Calculated properties

| formula | symmetry | case | functional | remark | ⁶⁷Zn isotropic hyperfine interaction A_iso [MHz] | axial component (A∥ − A_iso)/2 of the ⁶⁷Zn hyperfine tensor [MHz] |
|---|---|---|---|---|---|---|
| zinc(II) oxide | - | Sn incorporated on the Zn sublattice adjacent to the Zn vacancy, charge +1, spin 1/2, about C1 symmetry, nucleus: Zn with 4 O at 1.93 to 2.01 Å, 2.01 Å from the atom with the most spin | DFT-HSE06 | the isotropic part lacks core polarization | -17.1 | 2.09 |
| IGZO | P2/m, monoclinic | F interstitial, Ga and Zn ordered in rows, charge 0, spin 1/2, about Cs symmetry, nucleus: Zn with 4 O at 1.96 to 1.99 Å, 3.53 Å from the atom with the most spin, mean of 2 alike | DFT-HSE06 | the isotropic part lacks core polarization | -8.34 | 0.83 |